Formula, System, Method, Remark, Result
selenium-doped In₂O₃ (Ia-3) containing 4.8×10²⁰ cm⁻³ of substitutional Se_O (1.04% of that sublattice), "non-SOC calculation, ordered array of neutral impurities, host at its undoped r2SCAN lattice constants", TASK on r2SCAN geometries, not checked against measurements, calculated mean energy of the second-lowest impurity band in the gap (above the valence band edge) 0.46 eV; calculated bottom of the second-lowest impurity band in the gap (above the valence band edge) 0.45 eV; calculated top of the second-lowest impurity band in the gap (above the valence band edge) 0.47 eV; filling of the second-lowest impurity band in the gap 100 %; share on Se of the second-lowest impurity band in the gap 26 %; share on Se's neighbors of the second-lowest impurity band in the gap 9 %
"3C-SiC:Mg (F-43m, [Mg] = 1.5×10²¹ cm⁻³, 3.12% of C sites)", "neutral dopant in a 3m configuration, repeated periodically, cell clamped at the dopant-free r2SCAN lattice, SO coupling ignored", HSE06 on r2SCAN geometries, "not checked against measurements; another form is close in energy, and other methods may prefer it", calculated mean energy of the second-lowest impurity band in the gap (above the valence band edge) 1.73 eV; calculated bottom of the second-lowest impurity band in the gap (above the valence band edge) 1.60 eV; calculated top of the second-lowest impurity band in the gap (above the valence band edge) 1.81 eV; filling of the second-lowest impurity band in the gap 100 %; share on Mg of the second-lowest impurity band in the gap 4 %; share on Mg's neighbors of the second-lowest impurity band in the gap 40 %